Relaxed structures from a DFT study of these cases:
- an S vacancy with added 2 F near the interface of amorphous Al2O3 on monolayer MoS2
- an S vacancy near the interface of amorphous Al2O3 on monolayer MoS2

They can include metastable forms and reference structures, such as a clean host or a free molecule. Learned potentials proposed many of the starting structures, and made any amorphous part.

A periodic cell (Al60F2H8Mo16O94S31, charge +1, net moment 1 μB), relaxed in r2SCAN+rVV10:
211
Lattice="12.6898 0 0 0 10.9897 0 0 0 19.6064" pbc="T T T"
S 8.236 4.364 1.429
S 9.829 7.137 1.442
S 6.731 7.163 1.361
S 6.626 1.578 1.468
S 9.808 1.62 1.458
S 3.46 1.656 1.549
S 5.06 4.269 1.487
S 11.408 4.384 1.465
S 0.28 7.138 1.458
S 3.47 7.191 1.518
S 1.91 9.915 1.521
S 5.005 9.883 1.514
S 8.213 9.863 1.456
S 11.37 9.886 1.465
S 0.268 1.664 1.564
S 1.831 4.397 1.613
Mo 5.306 6.208 2.916
Mo 8.223 0.69 3.017
Mo 11.372 0.708 3.044
Mo 6.707 3.399 3.018
Mo 9.811 3.473 3.002
Mo 8.242 6.22 2.989
Mo 11.385 6.229 3.02
Mo 6.637 8.944 3.027
Mo 0.256 8.971 3.023
Mo 9.801 8.958 3.02
Mo 5.046 0.706 3.084
Mo 1.869 0.753 3.09
Mo 0.213 3.473 3.118
Mo 1.728 6.332 3.127
Mo 3.434 8.991 3.083
Mo 3.47 3.397 3.167
F 3.494 5.485 3.493
F 3.029 7.455 4.438
S 0.235 1.627 4.645
S 6.68 1.594 4.606
S 9.789 1.64 4.572
S 5.266 4.288 4.648
S 8.256 4.38 4.561
S 11.317 4.417 4.601
S 6.667 7.127 4.593
S 9.793 7.131 4.569
S 0.176 7.192 4.644
S 5.047 9.836 4.624
S 1.822 9.896 4.583
S 8.221 9.862 4.586
S 11.366 9.876 4.596
S 3.477 1.597 4.687
S 1.697 4.362 4.735
H 1.896 10.571 6.626
H 8.395 6.961 6.778
H 9.189 2.227 7.173
H 3.298 2.337 7.326
O 2.317 2.638 7.34
O 11.445 3.543 7.314
O 2.342 10.893 7.423
O 10.604 9.161 7.635
O 11.696 6.606 7.683
O 8.567 6.898 7.727
O 12.418 0.65 7.825
O 4.771 2.043 7.767
O 0.808 8.913 7.85
O 9.554 1.724 7.907
O 6.692 4.566 8.01
O 3.898 4.791 8.114
Al 12.054 4.923 8.122
O 1.124 5.361 8.062
Al 1.42 1.309 8.209
Al 11.387 2.082 8.232
Al 10.278 7.575 8.197
Al 12.048 9.888 8.223
Al 0.838 7.165 8.311
O 2.784 7.583 8.314
Al 5.297 3.612 8.412
O 4.597 9.899 8.447
Al 2.235 4.055 8.476
Al 2.596 9.387 8.479
Al 7.17 6.081 8.627
O 5.665 7.142 8.597
Al 5.213 0.622 8.707
Al 4.005 6.418 8.778
O 6.882 1.096 9.125
O 0.545 2.761 9.158
Al 8.597 1.435 9.402
Al 5.583 8.735 9.392
O 2.425 1.115 9.655
O 11.615 4.87 9.857
O 10.15 7.26 9.904
O 10.967 1.96 9.99
O 0.294 7.338 10.008
O 12.068 9.917 10.005
O 9.423 0.075 10.166
O 5.291 3.394 10.203
O 2.648 3.762 10.168
O 2.223 9.664 10.24
O 7.65 6.206 10.328
O 6.949 9.365 10.252
O 4.913 0.557 10.515
O 3.741 6.17 10.534
Al 1.63 2.371 10.646
O 8.067 2.598 10.651
Al 11.785 3.35 10.734
Al 11.291 0.307 10.828
Al 11.578 6.452 10.766
Al 6.251 1.937 10.88
O 4.713 8.572 10.916
Al 0.638 8.878 10.915
Al 3.179 0.162 10.966
Al 4.024 4.456 11.119
Al 8.291 10.136 11.09
Al 8.975 7.181 11.328
O 0.26 0.9 11.395
Al 3.477 7.564 11.656
O 0.52 3.252 11.839
Al 6.877 5.637 11.802
Al 5.686 9.964 11.77
O 9.216 8.868 11.86
O 7.109 0.202 12.007
Al 8.871 3.154 12.087
O 10.579 3.594 12.062
O 10.288 6.282 12.116
O 2.661 1.686 12.152
O 1.817 7.955 12.15
O 5.358 4.98 12.295
O 12.616 5.727 12.257
O 12.106 8.445 12.32
O 3.962 10.365 12.441
O 10.701 10.861 12.511
O 5.919 2.303 12.644
O 7.748 4.348 12.712
O 2.911 4.404 12.652
O 7.779 6.83 12.754
Al 0.814 1.548 12.928
Al 10.603 9.139 13.034
Al 1.044 4.451 13.099
Al 10.984 4.999 13.122
Al 0.515 7.196 13.143
O 8.87 1.832 13.223
O 6.258 9.048 13.217
O 4.061 7.144 13.343
Al 7.13 1.273 13.641
Al 3.255 2.728 13.625
Al 10.368 1.077 13.723
Al 6.131 3.845 13.705
O 1.47 0.051 13.828
Al 3.206 10.843 13.896
Al 3.425 5.615 14.04
O 12.054 1.572 14.095
O 1.522 2.879 14.144
Al 8.144 5.776 14.131
O 1.599 5.901 14.161
Al 4.961 8.411 14.192
O 12.225 4.378 14.319
O 9.683 4.867 14.34
O 4.381 3.911 14.499
O 9.522 8.678 14.487
O 3.795 1.32 14.679
O 12.145 7.182 14.676
O 6.922 2.648 14.845
O 6.593 5.286 14.835
Al 7.539 9.166 14.778
O 7.002 10.932 14.827
O 11.77 9.779 14.932
O 3.7 9.508 14.96
Al 0.3 0.003 15.122
O 9.833 0.46 15.235
Al 12.643 2.868 15.393
O 6.078 8.262 15.527
Al 0.114 5.678 15.674
O 8.501 6.619 15.749
O 3.683 5.885 15.849
Al 10.174 7.163 15.782
Al 12.59 8.41 16
Al 10.086 9.829 16.041
Al 9.966 4.386 16.057
O 10.856 2.855 16.238
O 0.553 1.335 16.278
Al 4.49 4.358 16.26
O 1.181 9.682 16.286
Al 4.141 1.469 16.428
O 11.066 5.711 16.424
O 0.732 4.149 16.49
Al 2.929 9.552 16.54
O 8.303 9.651 16.455
Al 7.082 2.789 16.61
Al 7.15 5.55 16.622
O 1.024 7.044 16.633
Al 7.127 0.052 16.667
Al 9.904 1.436 16.694
O 3.417 3.046 16.846
O 8.396 4.171 16.808
O 10.952 8.383 16.795
O 5.793 1.346 16.913
O 5.967 4.123 17.084
Al 2.688 6.643 17.148
O 3.076 0.23 17.232
O 8.218 1.474 17.168
Al 5.627 8.111 17.218
O 3.693 8.171 17.36
O 10.628 0.043 17.506
Al 2.024 3.853 17.631
Al 1.414 0.802 17.689
O 6.382 6.686 17.723
O 6.01 9.822 17.725
H 11.391 10.935 18.099
O 2.64 5.324 18.26
H 5.42 10.298 18.32
O 1.576 2.383 18.579
H 0.473 9.907 18.747
O 0.434 10.865 18.781
H 0.984 2.418 19.348

A periodic cell (Al60F2H8Mo16O94S31, charge +2), relaxed in r2SCAN+rVV10:
211
Lattice="12.6898 0 0 0 10.9897 0 0 0 19.6064" pbc="T T T"
S 0.094 1.822 1.52
S 3.337 1.802 1.469
S 6.511 1.811 1.463
S 9.656 1.812 1.481
S 1.698 4.566 1.498
S 4.925 4.573 1.469
S 8.082 4.592 1.486
S 11.235 4.589 1.486
S 0.178 7.292 1.528
S 9.652 7.309 1.52
S 8.054 10.027 1.52
S 11.235 10.031 1.514
S 6.454 7.298 1.552
S 1.797 10.025 1.635
S 4.857 10.022 1.626
S 3.323 7.406 1.727
Mo 8.075 0.897 3.039
Mo 1.707 0.958 3.041
Mo 3.32 3.639 3.016
Mo 6.513 3.636 3.028
Mo 9.659 3.656 3.037
Mo 4.939 0.943 3.051
Mo 11.226 0.887 3.052
Mo 0.104 3.651 3.06
Mo 1.729 6.303 3.087
Mo 4.907 6.296 3.092
Mo 8.055 6.399 3.08
Mo 11.261 6.402 3.068
Mo 0.116 9.144 3.09
Mo 6.498 9.144 3.124
Mo 9.654 9.133 3.076
Mo 3.32 9.236 3.356
F 3.321 6.624 4.376
S 0.103 1.843 4.611
S 3.329 1.84 4.579
S 6.53 1.841 4.604
S 9.653 1.825 4.588
S 1.709 4.485 4.611
S 4.932 4.471 4.604
S 8.08 4.55 4.606
S 11.223 4.574 4.604
S 0.184 7.294 4.63
S 9.668 7.306 4.621
S 8.1 10.076 4.64
S 11.216 10.058 4.632
S 1.567 10.221 4.608
S 6.447 7.285 4.657
S 5.039 10.228 4.675
F 3.279 8.573 5.263
H 2.069 10.551 6.59
H 8.451 6.905 6.78
H 9.239 2.117 7.137
H 3.339 2.294 7.299
O 2.361 2.597 7.324
O 11.502 3.5 7.284
O 2.433 10.855 7.435
O 11.738 6.566 7.668
O 8.617 6.851 7.731
O 10.663 9.13 7.662
O 12.479 0.608 7.795
O 4.82 1.987 7.755
O 0.874 8.869 7.836
O 9.615 1.661 7.896
O 6.74 4.512 8.004
O 1.167 5.315 8.046
O 3.945 4.737 8.105
Al 12.097 4.884 8.102
Al 1.478 1.259 8.188
Al 11.447 2.043 8.214
Al 10.327 7.525 8.199
Al 12.134 9.854 8.206
Al 0.9 7.121 8.298
O 2.829 7.524 8.335
Al 5.342 3.558 8.399
O 4.661 9.835 8.445
Al 2.28 4.012 8.458
Al 2.67 9.33 8.454
Al 7.222 6.026 8.628
O 5.718 7.082 8.602
Al 5.27 0.561 8.688
Al 4.058 6.363 8.773
O 6.937 1.033 9.109
O 0.584 2.711 9.138
Al 8.649 1.383 9.389
Al 5.639 8.674 9.395
O 2.453 1.062 9.655
O 11.651 4.825 9.837
O 10.196 7.226 9.906
O 11.002 1.916 9.971
O 0.332 7.295 9.991
O 12.139 9.895 9.999
O 9.468 0.018 10.165
O 5.332 3.338 10.192
O 2.694 3.704 10.153
O 2.274 9.622 10.227
O 7.702 6.15 10.329
O 6.999 9.301 10.269
O 4.959 0.515 10.496
O 3.794 6.106 10.528
Al 1.663 2.326 10.63
O 8.107 2.538 10.645
Al 11.809 3.309 10.721
Al 11.294 0.261 10.815
Al 11.621 6.404 10.758
Al 6.295 1.877 10.871
O 4.758 8.516 10.917
Al 0.699 8.815 10.91
Al 3.237 0.117 10.958
Al 4.07 4.399 11.115
Al 8.34 10.08 11.102
Al 9.021 7.137 11.333
O 0.274 0.873 11.376
Al 3.531 7.494 11.653
O 0.553 3.197 11.819
Al 6.921 5.584 11.799
Al 5.734 9.9 11.773
O 9.271 8.819 11.876
O 7.15 0.141 12.012
O 2.689 1.628 12.139
Al 8.906 3.1 12.083
O 10.613 3.543 12.054
O 10.333 6.23 12.11
O 1.871 7.894 12.134
O 12.66 5.67 12.241
O 5.403 4.92 12.289
O 12.16 8.395 12.308
O 4.018 10.324 12.435
O 10.743 10.813 12.504
O 5.96 2.246 12.636
O 2.953 4.34 12.641
O 7.788 4.295 12.713
O 7.818 6.779 12.756
Al 0.861 1.489 12.926
Al 1.083 4.393 13.091
Al 11.021 4.947 13.117
Al 0.564 7.137 13.131
Al 10.668 9.093 13.059
O 8.906 1.779 13.221
O 6.298 8.982 13.226
O 4.107 7.078 13.342
Al 7.169 1.212 13.637
Al 3.295 2.668 13.617
Al 10.405 1.025 13.719
Al 6.169 3.787 13.7
O 1.505 10.974 13.806
Al 3.245 10.779 13.889
Al 3.464 5.551 14.038
O 12.094 1.514 14.082
O 1.559 2.82 14.13
Al 8.178 5.719 14.133
O 1.642 5.841 14.148
Al 4.997 8.343 14.203
O 12.262 4.321 14.306
O 9.721 4.819 14.337
O 4.418 3.85 14.494
O 9.553 8.619 14.496
O 3.825 1.258 14.673
O 12.19 7.122 14.66
O 6.956 2.585 14.843
O 6.627 5.226 14.836
Al 7.584 9.095 14.785
O 7.046 10.863 14.824
O 11.802 9.712 14.89
O 3.731 9.444 14.954
Al 0.333 10.928 15.104
O 9.87 0.4 15.229
Al 12.676 2.808 15.385
O 6.114 8.204 15.539
Al 0.149 5.62 15.663
O 3.718 5.821 15.849
O 8.528 6.565 15.753
Al 10.201 7.107 15.787
Al 12.628 8.345 15.985
Al 10.123 9.773 16.04
Al 10.004 4.33 16.052
O 10.892 2.797 16.227
O 0.583 1.269 16.264
Al 4.529 4.294 16.256
O 1.206 9.626 16.272
Al 4.169 1.406 16.423
O 11.102 5.658 16.416
O 0.768 4.093 16.475
Al 2.955 9.491 16.534
O 8.339 9.598 16.462
Al 7.118 2.731 16.609
Al 7.185 5.49 16.625
O 1.062 6.984 16.622
Al 9.938 1.38 16.687
Al 7.156 10.983 16.672
O 3.452 2.985 16.846
O 8.433 4.111 16.802
O 10.995 8.331 16.784
O 5.824 1.284 16.905
O 6.004 4.063 17.087
Al 2.723 6.583 17.144
O 3.102 0.169 17.228
O 8.252 1.415 17.164
Al 5.658 8.055 17.23
O 3.724 8.113 17.36
O 10.669 10.977 17.496
Al 2.055 3.794 17.616
Al 1.439 0.74 17.683
O 6.421 6.631 17.729
O 6.043 9.767 17.738
H 11.424 10.876 18.099
O 2.674 5.263 18.259
H 5.437 10.253 18.307
O 1.577 2.333 18.562
H 0.497 9.853 18.768
O 0.467 10.812 18.793
H 0.921 2.383 19.278

A periodic cell (Al60F2H8Mo16O94S31, charge +2), relaxed in r2SCAN+rVV10:
211
Lattice="12.6898 0 0 0 10.9897 0 0 0 19.6064" pbc="T T T"
S 6.572 7.167 1.446
S 9.752 7.184 1.423
S 8.181 9.943 1.431
S 3.399 1.711 1.544
S 6.569 1.722 1.468
S 9.761 1.67 1.458
S 8.143 4.416 1.45
S 11.351 4.398 1.467
S 4.959 4.471 1.535
S 11.36 9.905 1.485
S 4.986 9.958 1.483
S 0.239 1.651 1.57
S 0.287 7.128 1.585
S 1.885 9.886 1.567
S 1.799 4.468 1.656
S 3.324 7.121 1.727
Mo 11.322 0.739 3.049
Mo 8.16 0.777 3.005
Mo 6.562 3.544 3.049
Mo 9.739 3.508 3.006
Mo 11.279 6.247 3.011
Mo 8.178 6.262 2.983
Mo 6.61 9.027 2.995
Mo 9.749 9.011 3.004
Mo 1.838 0.732 3.097
Mo 5.023 0.801 3.051
Mo 0.191 3.467 3.109
Mo 3.398 3.513 3.139
Mo 5.082 6.305 3.076
Mo 0.211 8.988 3.082
Mo 3.515 9.039 3.098
Mo 1.72 6.212 3.338
F 4.051 7.514 4.386
S 0.204 1.619 4.639
S 3.441 1.651 4.636
S 6.61 1.712 4.594
S 9.729 1.687 4.566
S 8.173 4.446 4.569
S 11.268 4.428 4.586
S 5.006 4.485 4.644
S 6.687 7.207 4.575
S 9.717 7.185 4.552
S 12.682 7.197 4.635
S 1.851 9.844 4.606
S 8.178 9.939 4.559
S 11.298 9.914 4.603
S 5.091 9.988 4.602
S 1.737 4.252 4.701
F 2.31 6.624 5.209
H 1.965 10.579 6.607
H 8.417 6.95 6.78
H 9.201 2.2 7.16
H 3.317 2.327 7.314
O 2.336 2.631 7.331
O 11.473 3.536 7.296
O 2.374 10.892 7.426
O 11.71 6.599 7.673
O 8.589 6.891 7.73
O 10.629 9.163 7.662
O 12.438 0.644 7.811
O 4.789 2.032 7.762
O 0.836 8.909 7.843
O 9.574 1.712 7.9
O 6.715 4.556 8.01
O 3.921 4.78 8.109
Al 12.072 4.919 8.113
O 1.14 5.351 8.063
Al 1.438 1.303 8.197
Al 11.408 2.079 8.223
Al 10.299 7.558 8.202
Al 12.093 9.89 8.217
Al 0.873 7.157 8.295
O 2.804 7.578 8.336
Al 5.317 3.603 8.405
O 4.618 9.886 8.448
Al 2.261 4.054 8.46
Al 2.624 9.381 8.476
Al 7.192 6.072 8.631
O 5.687 7.131 8.598
Al 5.236 0.609 8.698
Al 4.027 6.408 8.771
O 6.903 1.081 9.119
O 0.553 2.747 9.147
Al 8.616 1.428 9.397
Al 5.6 8.721 9.395
O 2.426 1.101 9.656
O 11.621 4.861 9.846
O 10.167 7.26 9.908
O 10.967 1.955 9.98
O 0.303 7.334 9.992
O 12.101 9.93 10.008
O 9.435 0.059 10.165
O 5.305 3.38 10.197
O 2.668 3.744 10.155
O 2.235 9.667 10.241
O 7.67 6.196 10.332
O 6.962 9.35 10.266
O 4.928 0.555 10.505
O 3.764 6.15 10.528
Al 1.637 2.368 10.634
O 8.079 2.583 10.653
Al 11.782 3.346 10.728
Al 11.264 0.301 10.822
Al 11.594 6.441 10.762
Al 6.267 1.921 10.879
O 4.722 8.561 10.917
Al 0.663 8.853 10.917
Al 3.204 0.161 10.968
Al 4.042 4.442 11.117
Al 8.306 10.122 11.101
Al 8.993 7.176 11.335
O 0.243 0.913 11.383
Al 3.499 7.535 11.656
O 0.527 3.238 11.825
Al 6.893 5.627 11.803
Al 5.701 9.947 11.773
O 9.239 8.86 11.872
O 7.12 0.186 12.013
O 2.661 1.671 12.142
Al 8.88 3.143 12.09
O 10.587 3.582 12.062
O 10.304 6.27 12.115
O 1.838 7.932 12.139
O 12.631 5.71 12.248
O 5.375 4.963 12.292
O 12.128 8.434 12.315
O 3.987 10.365 12.441
O 10.711 10.854 12.509
O 5.93 2.29 12.643
O 2.925 4.383 12.645
O 7.76 4.339 12.717
O 7.79 6.821 12.76
Al 0.832 1.531 12.931
Al 1.056 4.434 13.097
Al 10.995 4.988 13.123
Al 0.534 7.177 13.139
Al 10.633 9.133 13.056
O 8.879 1.821 13.227
O 6.27 9.027 13.223
O 4.078 7.121 13.345
Al 7.142 1.256 13.641
Al 3.268 2.712 13.621
Al 10.378 1.067 13.726
Al 6.142 3.831 13.705
O 1.478 0.028 13.813
Al 3.218 10.822 13.897
Al 3.435 5.594 14.044
O 12.067 1.555 14.089
O 1.533 2.862 14.135
Al 8.152 5.761 14.136
O 1.613 5.883 14.154
Al 4.971 8.387 14.202
O 12.236 4.362 14.314
O 9.694 4.86 14.343
O 4.39 3.895 14.499
O 9.525 8.664 14.496
O 3.799 1.302 14.677
O 12.158 7.162 14.668
O 6.929 2.628 14.848
O 6.601 5.27 14.839
Al 7.56 9.137 14.786
O 7.019 10.904 14.826
O 11.776 9.757 14.903
O 3.709 9.487 14.96
Al 0.309 10.97 15.114
O 9.842 0.443 15.235
Al 12.651 2.849 15.392
O 6.09 8.243 15.535
Al 0.122 5.66 15.672
O 8.504 6.608 15.755
Al 10.179 7.145 15.789
O 3.69 5.865 15.856
Al 12.601 8.387 15.99
Al 10.099 9.814 16.043
Al 9.978 4.369 16.058
O 10.866 2.837 16.234
O 0.563 1.313 16.271
Al 4.499 4.338 16.262
O 1.185 9.663 16.271
Al 4.144 1.451 16.427
O 11.075 5.696 16.425
O 0.742 4.132 16.484
Al 2.931 9.534 16.54
O 8.313 9.64 16.464
Al 7.091 2.774 16.614
Al 7.159 5.533 16.627
O 1.033 7.025 16.628
Al 7.131 0.037 16.673
Al 9.913 1.42 16.695
O 8.406 4.154 16.806
O 10.967 8.37 16.789
O 5.798 1.329 16.909
O 3.423 3.029 16.851
O 5.977 4.109 17.09
O 3.079 0.212 17.232
O 8.226 1.457 17.169
Al 2.694 6.624 17.152
Al 5.63 8.098 17.226
O 3.699 8.155 17.366
O 10.643 0.026 17.503
Al 2.029 3.839 17.63
Al 1.42 0.79 17.691
O 6.398 6.678 17.731
O 6.016 9.81 17.731
H 11.406 10.916 18.096
O 2.642 5.308 18.27
H 5.41 10.296 18.301
O 1.566 2.376 18.581
H 0.492 9.891 18.76
O 0.445 10.849 18.783
H 0.949 2.414 19.33

A periodic cell (Al60F2H8Mo16O94S31, charge +2), relaxed in r2SCAN+rVV10:
211
Lattice="12.6898 0 0 0 10.9897 0 0 0 19.6064" pbc="T T T"
S 6.658 1.537 1.539
S 9.839 1.564 1.497
S 8.256 4.296 1.512
S 11.461 4.308 1.491
S 0.345 7.056 1.466
S 9.834 7.074 1.465
S 8.217 9.79 1.52
S 11.397 9.838 1.474
S 1.952 9.851 1.522
S 0.318 1.626 1.575
S 3.532 1.609 1.571
S 1.948 4.363 1.598
S 6.63 7.018 1.642
S 5.055 9.783 1.586
S 5.112 4.359 1.666
S 3.609 7.011 1.767
Mo 9.866 3.402 3.049
Mo 11.42 6.161 3.014
Mo 0.296 8.916 3.006
Mo 9.844 8.903 3.042
Mo 5.087 0.627 3.126
Mo 8.266 0.634 3.068
Mo 1.903 0.7 3.082
Mo 11.422 0.661 3.06
Mo 6.713 3.342 3.112
Mo 0.343 3.452 3.12
Mo 8.321 6.135 3.067
Mo 1.842 6.21 3.107
Mo 3.428 8.933 3.128
Mo 6.685 8.884 3.139
Mo 3.523 3.406 3.173
Mo 5.199 6.086 3.378
F 2.863 7.426 4.424
S 0.306 1.603 4.641
S 9.857 1.575 4.606
S 8.319 4.295 4.636
S 11.417 4.363 4.598
S 0.231 7.108 4.591
S 9.895 7.08 4.595
S 8.301 9.817 4.643
S 11.425 9.815 4.592
S 1.817 9.864 4.583
S 3.495 1.544 4.667
S 6.711 1.51 4.662
S 5.189 4.122 4.73
S 1.924 4.4 4.683
S 6.909 7.085 4.693
S 5.056 9.766 4.682
F 4.574 6.479 5.236
H 1.888 10.579 6.612
H 8.341 7.048 6.795
H 9.193 2.321 7.202
H 3.292 2.356 7.29
O 2.312 2.656 7.307
O 11.423 3.574 7.302
O 2.339 10.909 7.402
O 4.767 2.057 7.747
O 11.683 6.636 7.668
O 8.555 6.934 7.731
O 10.592 9.197 7.657
O 12.409 0.673 7.803
O 0.802 8.938 7.833
O 9.546 1.761 7.901
O 6.691 4.58 8.009
O 1.11 5.382 8.04
O 3.888 4.799 8.098
Al 12.04 4.954 8.107
Al 1.415 1.329 8.175
Al 11.391 2.114 8.228
Al 10.266 7.592 8.196
Al 12.058 9.92 8.21
Al 0.836 7.188 8.294
O 2.771 7.603 8.307
Al 5.287 3.63 8.393
Al 2.224 4.074 8.447
O 4.585 9.913 8.441
Al 2.6 9.407 8.465
Al 7.161 6.101 8.624
O 5.658 7.158 8.591
Al 5.208 0.636 8.689
Al 3.999 6.433 8.742
O 6.873 1.108 9.112
O 0.533 2.777 9.116
Al 8.583 1.46 9.389
Al 5.572 8.747 9.387
O 2.399 1.126 9.638
O 11.597 4.897 9.842
O 10.14 7.29 9.902
O 10.957 1.988 9.986
O 0.279 7.363 9.989
O 12.073 9.957 10
O 2.631 3.77 10.144
O 9.41 0.096 10.155
O 5.269 3.404 10.185
O 2.21 9.691 10.229
O 7.643 6.225 10.326
O 6.935 9.38 10.255
O 4.899 0.584 10.495
O 3.731 6.18 10.506
Al 1.601 2.39 10.618
O 8.048 2.614 10.645
Al 11.742 3.389 10.736
Al 11.244 0.331 10.816
Al 11.566 6.478 10.76
Al 6.235 1.951 10.869
O 4.697 8.588 10.91
Al 0.637 8.884 10.91
Al 3.175 0.19 10.956
Al 4.008 4.472 11.1
Al 8.279 10.155 11.089
Al 8.963 7.208 11.328
O 0.23 0.932 11.371
Al 3.471 7.561 11.642
O 0.494 3.263 11.813
Al 6.862 5.659 11.795
Al 5.673 9.976 11.764
O 9.211 8.893 11.862
O 7.092 0.215 12.004
O 2.634 1.699 12.128
Al 8.846 3.173 12.085
O 10.55 3.622 12.062
O 10.276 6.307 12.113
O 1.812 7.961 12.132
O 12.601 5.737 12.241
O 5.344 4.992 12.275
O 12.1 8.46 12.306
O 3.958 10.394 12.429
O 10.688 10.883 12.5
O 5.902 2.319 12.633
O 2.894 4.413 12.631
O 7.729 4.371 12.711
O 7.76 6.853 12.752
Al 0.808 1.557 12.921
Al 10.605 9.161 13.047
Al 1.027 4.46 13.086
Al 10.965 5.025 13.122
Al 0.508 7.204 13.131
O 8.851 1.849 13.218
O 6.241 9.056 13.215
O 4.051 7.147 13.331
Al 7.113 1.284 13.632
Al 3.242 2.739 13.606
Al 10.351 1.095 13.717
Al 6.112 3.861 13.694
O 1.453 0.056 13.805
Al 3.192 10.849 13.886
Al 3.407 5.622 14.031
O 12.041 1.582 14.079
O 1.506 2.889 14.123
Al 8.121 5.794 14.13
O 1.585 5.91 14.144
Al 4.942 8.411 14.192
O 12.208 4.389 14.307
O 9.665 4.895 14.339
O 4.362 3.925 14.484
O 9.496 8.693 14.486
O 3.775 1.331 14.662
O 12.128 7.186 14.658
O 6.901 2.659 14.837
O 6.57 5.301 14.83
Al 7.53 9.165 14.777
O 6.992 10.933 14.817
O 3.679 9.511 14.947
O 11.749 9.782 14.89
Al 0.281 0.007 15.104
O 9.817 0.47 15.226
Al 12.623 2.875 15.383
O 6.06 8.273 15.528
Al 0.093 5.685 15.666
O 8.473 6.641 15.748
O 3.663 5.895 15.842
Al 10.15 7.171 15.782
Al 12.572 8.412 15.978
Al 10.071 9.84 16.031
Al 9.949 4.397 16.051
O 10.837 2.864 16.223
Al 4.473 4.368 16.248
O 0.532 1.338 16.264
O 1.155 9.69 16.263
Al 4.117 1.48 16.413
O 11.047 5.723 16.419
O 0.715 4.156 16.477
Al 2.904 9.56 16.527
O 8.285 9.67 16.454
Al 7.063 2.804 16.604
Al 7.129 5.563 16.621
O 1.005 7.053 16.617
Al 7.102 0.066 16.665
Al 9.885 1.447 16.685
O 3.397 3.058 16.834
O 8.376 4.184 16.797
O 10.939 8.398 16.779
O 5.771 1.359 16.898
O 5.948 4.138 17.079
Al 2.666 6.651 17.139
O 3.054 0.238 17.213
O 8.199 1.486 17.158
Al 5.602 8.127 17.22
O 3.67 8.182 17.355
O 10.618 0.054 17.491
Al 2.004 3.862 17.62
Al 1.395 0.81 17.68
O 6.37 6.708 17.724
O 5.988 9.84 17.721
H 11.364 10.939 18.102
O 2.612 5.336 18.256
H 5.392 10.322 18.305
O 1.556 2.391 18.569
H 0.46 9.898 18.707
O 0.446 10.855 18.786
H 0.972 2.426 19.343
